Compound; Symmetry; System; Theory; Remark; Binding energy (positive if they attract) (Ti_Hf(+1) + N_i(+3) + h⁺ → Ti_Hf–N_i(+5)) [eV]
monoclinic HfO2; P21/c; Ti on Hf's site next to interstitial N; HSE; "Ti_Hf–N_i(+5) may not be converged; Ti_Hf–N_i can rearrange into a lower defect; N_i can rearrange into a lower defect"; 1.33